DFT results

According to HSE06 ΔSCF, a Si atom (bonded to 3 O at 1.62 to 1.64 Å and 1 Si at 2.43 Å; 5.8 Å from the defect's centre; 1.4 Å into the amorphous SiO2 from the interface) at a regular Si-Si bond with added H (charge +1; 1.1 Å into the Si from the interface) in a stack of SiO2 on (001) silicon (model 3) (remark: atoms' shifts narrowly missed their lab check; one small model of the interface; the named bond stays whole, and another breaks; the frozen core made Si's shifts 12% too large in test molecules) has a defect-induced shift in the Si 2p binding energy of the same atom of 0.22 eV.